Computed values

alpha-quartz SiO2 (space group P3221), C on O's site next to C on Si's site, charge +1, spin 1/2, about C1 symmetry, nucleus: C with 2 O at 1.28 Å and 1 C at 1.45 Å, part of the defect, 1.45 Å from the atom with the most spin
functional: PBEsol on HSE06 geometries
isotropic HFCC for ¹³C: -11.7 MHz
b(¹³C) (where A∥ = a + 2b): 10.3 MHz
Voronoi atomic spin population ρ: 0.112 electrons

a-InGaZnO₄, O atom (bonded to 2 In, 1 Ga and 1 Zn; 2.01 Å from the defect) at interstitial H (charge +1; as a hydroxyl; nearest metals Zn at 2.2 Å, In at 2.5 Å, In at 2.6 Å, Ga at 2.6 Å and In at 2.7 Å)
functional: r²SCAN
remark: not checked against measurements; a learned potential made the glass; without the cell's charged background, about 0.2 eV higher per unit of positive charge; with the core hole its sign may differ
O 1s XPS binding energy shift (initial-state approximation) referenced to the mean of all O sites in the defect-free film: 0.16 eV
defect-induced initial-state shift in the O 1s binding energy of the same atom: 0.15 eV